DFT results

Compound; Space group; System; Theory; Remark; Result
free-standing TiO₂ in the rutile structure (P42/mnm, (100) slab, thickness = 6 cation layers); -; 2×2 slab, 3 NH replacing as many O per surface per 54 Å² cell; r2SCAN+rVV10; "not checked against measurements; sensitive to the arrangement of H"; "average bond length d of NH with 2 cation neighbors on the lower-vacuum-level side 1.93 Å; average Bader charge of NH bonded to 2 cations on the surface with the lower vacuum level -0.99 e; average bond length d of NH₂ with 2 cation neighbors on the lower-vacuum-level side 2.11 Å; average Bader charge of NH₂ bonded to 2 cations on the surface with the lower vacuum level -0.55 e; average bond length of 2-fold coordinated O at the surface with the lower vacuum level 1.85 Å; average Bader charge QB of oxygen with 2 neighbouring cations at the face where the vacuum level is lower -1.09 e"
Ru (0001), bare; -; "reaction Hf(NEtMe)4 → C12H31HfN4* + H* (by C-H scission; Hf(NEtMe)4 = tetrakis(ethylmethylamido)hafnium) at a full inhibitor layer of (dimethylamino)trimethylsilane (bound by SiMe3(NMe2) → SiC5H14N* + ½ H2; 1.9 per nm²), less one molecule per cell,, 1.57 nm² of surface per supercell"; optB88-vdW//r2SCAN+rVV10; "not checked against measurements; the inhibitors move aside, over an unknown barrier"; reaction energy before product desorption, relative to the separated reactants -2.60 eV
non-crystalline SiC hydrogenated to 42 at.% H (cell formula Si₄₀C₄₄H₆₀); -; one H2O molecule, lowest-energy site in one cell, centered 2.94 Å from the nearest atom of the pristine glass, shortest H–H contact 2.05 Å; PBE0-D3(BJ) on r2SCAN+rVV10 geometries; "not checked against measurements; the glass is a bond-switching model"; incorporation energy relative to the isolated gas species (negative if bound) -0.43 eV
free-standing (001) slab of polar orthorhombic (Pca21) ZrO₂ with 6 cation layers; -; polar c axis, 27 Å² surface cell with 3 H₂O adsorbed per face and 1 H⁺ moved from the P+ face to the P− face; r2SCAN+rVV10; not checked against measurements; "cation layer 1 effective coordination number (layers numbered from the +P face) 6.7; cation layer 2 effective coordination number (layers numbered from the +P face) 6.7; cation layer 3 effective coordination number (layers numbered from the +P face) 6.8; cation layer 4 effective coordination number (layers numbered from the +P face) 6.8; cation layer 5 effective coordination number (layers numbered from the +P face) 6.7; cation layer 6 effective coordination number (layers numbered from the +P face) 6.8"
α-cristobalite SiO2(101) with 4.9 single silanols per nm²; -; "N atom (in C8H14HfNO; bonded to 2 C and Hf) of the adsorbed product of the step O-Hf(C5H5)(NMe2)2* + MeOH → O-Hf(C5H5)(NMe2)(OMe)* + HNMe2 (earlier: HfCp(NMe2)3 binds at O-H and loses NMe2 as HNMe2), coverage 0.61 per nm²"; PBEsol ΔSCF on r2SCAN+rVV10 geometries; "its lab check passed, but had no case like this; the product may have lower forms"; nitrogen 1s ionisation energy referred to the adsorbate-free surface's vacuum level after calibration against a single measured line 403.36 eV
Ir(CH₂CHCH₂)(CO)₃ adsorbed at the (011) face of IrSi with Si termination (axis convention b < a < c); -; -; detailed balance with unit sticking on r2SCAN+rVV10//rev-vdW-DF2; the same calculation in rev-vdW-DF2 missed its lab check on binding energies; "log₁₀ of the desorption rate coefficient in s⁻¹ at 200 °C -16.4; log₁₀ of the desorption rate coefficient in s⁻¹ at 300 °C -10.0; log₁₀ of the desorption rate coefficient in s⁻¹ at 400 °C -5.5"
aqueous conversion of [Co(C3H3O4)(H2O)5]⁺ (octahedral, quartet, ligand bound by 1 carboxyl O, protonated at carboxyl O) to [Co(C3H3O4)(H2O)4]⁺ (octahedral, quartet, ligand bound by 2 carboxyl O, protonated at carboxyl O); -; "balanced by liquid water; ligand, in any protonation state: malonate"; PBE0-D3(BJ)/SMD//B3LYP-D4 with no outer waters; not checked against measurements; standard Gibbs energy change (ΔG°, 25 °C) 9.0 kJ mol⁻¹
monoclinic hafnium dioxide; P2₁/c; Ruᵢ, charge -1, spin 1/2, about C1 symmetry, nucleus: O with 1 Ru at 2.11 Å and 4 Hf at 2.13 to 2.35 Å, 2.11 Å from the atom with the most spin; DD-PBE0 on HSE06 geometries; this charge is never the stable one; "a_iso(¹⁷O) -9.26 MHz; uniaxial hyperfine constant b of the oxygen-17 nucleus (A∥ = a + 2b) -0.85 MHz; electric quadrupole interaction constant eQV_zz/h of O-17 -2.66 MHz; site spin magnetisation (Voronoi-cell integration) 0.002 electrons"